First-principles data

PBEsol gives Ti2MnRh [P4/mmm, no. 123] an average electron speed at the Fermi level of 3.323 10⁵ m/s.

PET-OMAD-S (machine-learned potential) gives ordered Al0.5In1.5O3 [R3, no. 146] (biaxially strained by -3% in the (10-10) plane, cell otherwise fixed) a total energy per atom referenced to zero strain of 26.59 meV/atom and an average in-plane stress (σ_xx + σ_yy)/2 (tensile > 0) of -13.03 GPa.

LDA predicts that InF3 [R-3c, no. 167] (at 8 GPa) has a computed energy gap of 4.09 eV. Measurements on InF3 (R-3c) at ambient pressure find a band gap of 8.2 eV.

PBE+U predicts that orthorhombic CaTiO3 [Pnma, no. 62] has a computed energy gap of 2.76 eV. In experiments on it, the band gap is 3.5 eV (powder).

LDA predicts that Li3Ga [Fm-3m, no. 225] (lattice parameters set to Li3Ag values) has a compression modulus of 28 GPa.

SevenNet-0 (machine-learned potential) predicts that CoAl2 [P-3m1] (at 4 GPa) has a mean atomic volume of 13.4 Å³/atom.

LDA predicts that La2AlInGeSi [Imm2] (-1.5% uniaxial strain along [100]) has a D(E) averaged from about 0.2 eV below to about 0.2 eV above E_F of 0.259 states/eV per atom.

PBEsol gives LaMnZn2 [P4/mmm] (-2% uniaxial strain along [100]) a magnetic moment of 0.80 μ_B/atom.